Simulation summary

A (001)-oriented surface of Ca2Pd2Au3 [C2/m] (12.8 Å thin film) was studied in DFT (PBEsol), where its D(E) averaged from about 0.2 eV below to about 0.2 eV above EF equals 0.373 states/eV per atom. Within hybrid DFT (HSE06), a (010)-oriented surface of Cu2GeS2Se [Imm2] (5.6 Å thin film) is found to have a valence band maximum below the vacuum level of 5.55 eV.